PBEsol on HSE06 geometries run on zinc oxide (ZnO), arsenic-for-oxygen substitution (AsO), charge 0, spin 1/2, about Cs symmetry, nucleus: As with 4 Zn at 2.33 to 2.35 Å, part of the defect and with the most spin finished: ⁷⁵As NQCC = 209 MHz, ∫(ρ↑ − ρ↓) dV over the atom's Voronoi cell = 0.440 electrons
DFT-LDA run on a 4-layer stack of WSe2 in AbA BcB AbA BaB stacking, sites lettered from the bottom, anions in capitals (remark: not checked against measurements) finished: lattice parameter fixed to that of the isolated monolayer = 3.252 Å, electrostatic potential offset between vacuum plateaus (top minus bottom) = -1.0 mV, perpendicular 2D polarization P⊥ (positive from bottom to top) = -0.009 pC/m
transition-state theory on r²SCAN-D4//PBE0-D3(BJ) with Lindemann falloff run on gas-phase reaction CH3CH2NHCH3 → CH3NH2 + C2H4 (remark: the same calculation in ωB97M-V missed its lab check on main-group rates) finished: base-10 logarithm of the reaction rate constant in s⁻¹ at 300 °C in N2 at 100 Pa = -11.3
ωB97M-V//ωB97X-D3(BJ) run on gaseous GeH(OH)3, name: trihydroxygermane finished: O 2p contribution to the orbital from which the electron is removed in vertical ionisation = 86 %, H 1s contribution to the orbital from which the electron is removed in vertical ionisation = 12 %, RMS radius of the orbital vacated by vertical ionization = 1.8 Å